| formula | symmetry | theory | remark | formation enthalpy [eV per atom] |
|---|---|---|---|---|
| Sn3Cu | #221 | DFT-PBE | doubtful: it includes the strain energy of another functional's geometry | 0.2 |
| Ga3AlSbP3 | #160 | PET-OMAD-S (machine-learned potential) | - | -0.3 |